First-principles data

Crystal, Space group, Theory, Result
Rb2TlTcI8, P2/m, r2SCAN+rVV10, Tc–I nearest-neighbor distance 2.73 Å; Tl–I nearest-neighbor distance 3.14 Å; Rb–I nearest-neighbor distance 3.58 Å
YCo4Au3O12, Im-3, r2SCAN+U, Co–O nearest-neighbor distance 1.93 Å; Au–O nearest-neighbor distance 2.00 Å; Y–O nearest-neighbor distance 2.49 Å
cubic rubidium hexafluorogermanate, -, r2SCAN, Ge–F nearest-neighbor distance 1.81 Å; Rb–F nearest-neighbor distance 3.03 Å
Mn4CaS8, No. 166, r2SCAN, Mn–S nearest-neighbor distance 2.37 Å; Ca–S nearest-neighbor distance 2.80 Å
CuCoCa2N, No. 123, r2SCAN, Co–N nearest-neighbor distance 1.76 Å; Ca–N nearest-neighbor distance 2.49 Å; Ca–Cu nearest-neighbor distance 3.05 Å
Pt5Sc4, No. 193, r2SCAN, Sc–Pt nearest-neighbor distance 2.69 Å; shortest Pt–Pt bond length 2.84 Å
Ga2TlKCl8, No. 148, r2SCAN+rVV10, Ga–Cl nearest-neighbor distance 2.17 Å; K–Cl nearest-neighbor distance 3.16 Å; Tl–Cl nearest-neighbor distance 3.38 Å
magnesium thiogallate, No. 82, r2SCAN, Ga–S nearest-neighbor distance 2.28 Å; Mg–S nearest-neighbor distance 2.46 Å